crystal, symmetry, case, theory, result
Zr2ZnSi, Amm2, -, PBEsol, density of electronic states g(E) within roughly 0.2 eV on either side of the Fermi level 0.616 states/eV per atom; mean carrier speed at the Fermi energy 3.772 10⁵ m/s; modulus of rigidity (Hill average) 80.25 GPa; aggregate Young's modulus Y (VRH) 200.8 GPa; ν_VRH 0.251; vL (polycrystal) 6.152 km s⁻¹
(010) Au4Cu5Zn surface, C2/m, 5.8 Å slab, HSE06, density of electronic states g(E) within roughly 0.2 eV on either side of the Fermi level 0.273 states/eV per atom